Simulation summary

Within GGA-PBEsol, HgZnSeTe (P3m1) is found to have a formation energy of -0.3 eV/atom. PtAu (P-6m2) was studied in GGA-PBEsol, where its formation energy equals 0.1 eV/atom. Al$_2$In$_2$BP$_5$ (Cm) was studied in LDA (remark: doubtful: it includes the strain energy of another functional's geometry), where its formation energy equals -0.3 eV/atom. Within LDA, IrNi$_3$Ge$_2$Si$_2$ (Pm) (remark: doubtful: it includes the strain energy of another functional's geometry) is found to have a formation energy of -0.5 eV/atom. Within r²SCAN, hexagonal lithium peroxide (P6$_3$/mmc) (remark: doubtful: it includes the strain energy of another functional's geometry) is found to have a formation energy of -1.6 eV/atom. Experimentally, LiO (P63/mmc) has a formation enthalpy of -634.3 kJ/mol for Li2O2 (298.15 K). ordered In$_{0.5}$Al$_{0.5}$As (Cm) was studied in GGA-PBEsol, where its formation energy equals -0.3 eV/atom. A 2D sheet of 1T'-molybdenum ditelluride (layer number N = 1) was studied in LDA (remark: doubtful: it includes the strain energy of another functional's geometry), where its formation energy equals -0.2 eV/atom. Al2PSb (P3m1) was studied in MACE-MPA-0+D3(BJ) (machine-learned potential), where its formation energy equals -0.3 eV/atom. SnSb$_2$S$_2$Te$_2$ (R$\bar{3}$m) was studied in LDA (remark: doubtful: it includes the strain energy of another functional's geometry), where its formation energy equals -0.1 eV/atom. A 2D sheet of SnGeBi$_4$Se$_8$ was studied in LDA, where its formation energy equals -0.3 eV/atom. Within SevenNet-0 (machine-learned potential), Zr$_2$SnSiO$_8$ (I$\bar{4}$m2) is found to have a formation energy of -2.7 eV/atom. In4GaSb2As3 (Cm) was studied in rSCAN (remark: doubtful: it includes the strain energy of another functional's geometry), where its formation energy equals -0.3 eV/atom. Within r²SCAN, a 2D sheet of ordered Ta$_{0.25}$Nb$_{0.75}$S$_2$ is found to have a formation energy of -1.2 eV/atom. NaCdGa$_2$ (Fm$\bar{3}$m) was studied in GGA-PBE, where its formation energy equals 0.0 eV/atom. K$_2$NaAlAs$_2$ (Ibam) was studied in r²SCAN (remark: doubtful: it includes the strain energy of another functional's geometry), where its formation energy equals -0.7 eV/atom. Within GGA-PBE, Ir$_4$Pd$_2$ZnCuB$_4$ (P1) is found to have a formation energy of -0.3 eV/atom. Within revPBE+D3(BJ), InSbSeTe2 (R3m) (remark: doubtful: it includes the strain energy of another functional's geometry) is found to have a formation energy of -0.2 eV/atom. Within PW91, InGaNAs (R3m) (remark: doubtful: it includes the strain energy of another functional's geometry) is found to have a formation energy of 0.0 eV/atom. Within GGA-PBE, Ni$_6$CuAu$_5$ (Pmm2) (remark: doubtful: it includes the strain energy of another functional's geometry) is found to have a formation energy of 0.2 eV/atom. ScSbSeTe2 (R3m) was studied in PBE+D3(BJ), where its formation energy equals -0.8 eV/atom. Within GGA-PBEsol, HfZrN$_2$O (Cm) is found to have a formation energy of -2.3 eV/atom. Within MACE-MPA-0 (machine-learned potential), ordered Ba$_{0.5}$Sr$_{0.5}$Bi$_3$ (P4/mmm) is found to have a formation energy of -0.5 eV/atom. WMoSeTe2S (P3m1) was studied in r2SCAN+rVV10, where its formation energy equals -0.5 eV/atom. Within PET-OMAD-S (machine-learned potential), rock-salt InN (Fm-3m) is found to have a formation energy of 0.1 eV/atom. Experiment gives InN (P63mc) a formation enthalpy of -4.2 kcal/mol (298 K).